ab initio molecular dynamics (r2SCAN, at a learned potential's melting point) gives Bi6Ca4Rh7 (Im-3m, cubic) (remark: with its light atoms made heavier) an AIMD mean atomic diffusivity in the liquid at the calculated T_m of 0.9 10⁻⁵ cm²/s.